DFT results

DFT-PBEsol gives rhombohedral CsKCl2 (R-3m, No. 166) a lowest optical phonon frequency at Γ (imaginary shown as negative) of 68.95 cm-1, a mean high-frequency relative permittivity of 2.472, a n_∞ (orientational average) of 1.572 and an optical birefringence (extraordinary minus ordinary) of 0.003. PET-OMat-S (machine-learned potential) predicts that orthorhombic In2AlAs2Sb (Imm2, No. 44) has a lowest optical phonon frequency at Γ (imaginary shown as negative) of 47.26 cm-1. GFN1-xTB (tight binding) predicts that trigonal CdBi4Te7 (P-3m1, No. 164) has a lowest optical phonon frequency at Γ (imaginary shown as negative) of 15.44 cm-1. DFT-PBE gives rhombohedral Al2PAs (R3m, No. 160) (+1.5% [11-20] uniaxial strain) a lowest optical phonon frequency at Γ (imaginary shown as negative) of 89.58 cm-1. DFT-PBEsol gives tetragonal TaWC2 (P4/mmm, No. 123) (+0.75% isotropic strain within the (001) plane) a lowest optical phonon frequency at Γ (imaginary shown as negative) of 113.2 cm-1. DFT-PBE gives rhombohedral Pb2TeS (R-3m, No. 166) (+3% isotropic strain within the (0001) plane) a lowest optical phonon frequency at Γ (imaginary shown as negative) of -49.24 cm-1. DFT-PBEsol gives tetragonal TaAs (I41md, No. 109) (-1% isotropic strain within the (001) plane) a lowest optical phonon frequency at Γ (imaginary shown as negative) of 124.7 cm-1. PET-MAD-S 1.6 (machine-learned potential) predicts that rhombohedral Sc2CS (R3m, No. 160) has a lowest optical phonon frequency at Γ (imaginary shown as negative) of 63.78 cm-1. DFT-PBEsol gives hexagonal WMo2C3 (P-6m2, No. 187) (pressurized to 9 GPa) a lowest optical phonon frequency at Γ (imaginary shown as negative) of 174.9 cm-1. DFT-PBEsol gives a 2D sheet of WSeTe (biaxial strain ε_∥ = +1.2%) a lowest optical phonon frequency at Γ (imaginary shown as negative) of 139.2 cm-1. DFT-PBE predicts that cubic SrNaIn2 (Fm-3m, No. 225) has a lowest optical phonon frequency at Γ (imaginary shown as negative) of 54.98 cm-1. DFT-PBEsol gives chalcopyrite CuGaSe2 (I-42d) (-1.6% biaxial strain in the (001) plane) a lowest optical phonon frequency at Γ (imaginary shown as negative) of 63.88 cm-1. DFT-PBEsol predicts that cubic CsRbO (F-43m, No. 216) (-1% isotropic strain within the (001) plane) has a lowest optical phonon frequency at Γ (imaginary shown as negative) of 97.74 cm-1 and a mean high-frequency relative permittivity of 4.090. SevenNet-l3i5 (machine-learned potential) gives monoclinic Hf2Sn2S7Se (Cm, No. 8) a lowest optical phonon frequency at Γ (imaginary shown as negative) of 46.17 cm-1. GFN1-xTB (tight binding) gives tetragonal In3GaP4 (P-4m2, No. 115) (-0.8% isotropic strain within the (001) plane) a lowest optical phonon frequency at Γ (imaginary shown as negative) of 50.81 cm-1. DFT-PBEsol predicts that tetragonal Ba2HfZrO6 (P4/mmm, No. 123) has a lowest optical phonon frequency at Γ (imaginary shown as negative) of 80.20 cm-1, a mean high-frequency relative permittivity of 4.828, a n_∞ (orientational average) of 2.197 and an optical birefringence (extraordinary minus ordinary) of -0.001. DFT-PBEsol predicts that rhombohedral InGaTe2 (R-3m, No. 166) has a lowest optical phonon frequency at Γ (imaginary shown as negative) of 89.31 cm-1. PET-OMat-S (machine-learned potential) gives monoclinic Hf3Ti2CrN6 (Pm, No. 6) a lowest optical phonon frequency at Γ (imaginary shown as negative) of 98.33 cm-1. rev-vdW-DF2 predicts that tetragonal LiSbO2 (P4mm, No. 99) (-1.6% [110] uniaxial strain) has a lowest optical phonon frequency at Γ (imaginary shown as negative) of 251.0 cm-1. DFT-PBE gives layered hexagonal AlN (P63/mmc, No. 194) a lowest optical phonon frequency at Γ (imaginary shown as negative) of 182.1 cm-1, a mean high-frequency relative permittivity of 4.692, a n_∞ (orientational average) of 2.166 and an optical birefringence (extraordinary minus ordinary) of 0.112. In experiments on AlN (P63mc), the electronic permittivity is 4.6 and the refractive index is 2.2. DFT-PBEsol gives rhombohedral Al4C3 ((0001) in-plane biaxial strain of +3%, no out-of-plane cell relaxation) a lowest optical phonon frequency at Γ (imaginary shown as negative) of 169.6 cm-1, a mean high-frequency relative permittivity of 8.429 and a n_∞ (orientational average) of 2.903. When unstrained Al4C3 (R-3m) is measured, the refractive index is 2.7 (at 589 nm, single value). DFT-PBEsol predicts that anatase-type SnO2 (-1.2% isotropic strain within the (001) plane) has a lowest optical phonon frequency at Γ (imaginary shown as negative) of 146.4 cm-1, a mean high-frequency relative permittivity of 4.148 and a n_∞ (orientational average) of 2.037. In experiments on unstrained SnO2 (P42/mnm), the electronic permittivity is 4.1 (approximate value) and the refractive index is 1.997 (at 589 nm). MACE-MPA-0 (machine-learned potential) gives Sc7AlN8 (C2/m) a lowest optical phonon frequency at Γ (imaginary shown as negative) of 151.5 cm-1. PET-MAD-S 1.6 (machine-learned potential) predicts that Na2SnAs2 (Ibam) has a lowest optical phonon frequency at Γ (imaginary shown as negative) of -33.70 cm-1. CHGNet 0.3.0 (machine-learned potential) predicts that hexagonal V3GeS4O (P-6m2, No. 187) has a lowest optical phonon frequency at Γ (imaginary shown as negative) of 100.3 cm-1. PET-OMat-S (machine-learned potential) predicts that rhombohedral Hf2Zr2TiN5 (R-3m, No. 166) has a lowest optical phonon frequency at Γ (imaginary shown as negative) of 79.03 cm-1. PET-OMat-S (machine-learned potential) predicts that zinc-blende AlP (-1% isotropic strain within the (110) plane) has a lowest optical phonon frequency at Γ (imaginary shown as negative) of 431.9 cm-1. DFT-PBEsol predicts that rock-salt MgS (Fm-3m) (-1.5% uniaxial strain along [001], other dimensions held) has a lowest optical phonon frequency at Γ (imaginary shown as negative) of 241.6 cm-1, a mean high-frequency relative permittivity of 5.480, a n_∞ (orientational average) of 2.341 and an optical birefringence (extraordinary minus ordinary) of -0.009. In the lab, unstrained MgS (Fm-3m) shows a refractive index of 2.271 (at 589 nm, 298 K). In the lab, unstrained MgS (rock-salt, Fm-3m) shows an electronic permittivity of 5.11. DFT-PBE predicts that hexagonal GaN (P63/mmc, No. 194) has a lowest optical phonon frequency at Γ (imaginary shown as negative) of -42.92 cm-1 and a mean high-frequency relative permittivity of 9.340. In the lab, GaN (wurtzite, P63mc) shows an electronic permittivity of 5.35 (high-frequency). PET-OMAD-S (machine-learned potential) predicts that rhombohedral InCu3O2 (R-3m, No. 166) (pressurized to 2.5 GPa) has a lowest optical phonon frequency at Γ (imaginary shown as negative) of 74.89 cm-1. DFT-PBEsol gives hexagonal TiSiC2 (P63mc, No. 186) (-1% isotropic strain within the (0001) plane) a lowest optical phonon frequency at Γ (imaginary shown as negative) of 95.08 cm-1. MACE-MPA-0 (machine-learned potential) gives rhombohedral HfSi5N8 (R-3m, No. 166) a lowest optical phonon frequency at Γ (imaginary shown as negative) of 117.7 cm-1.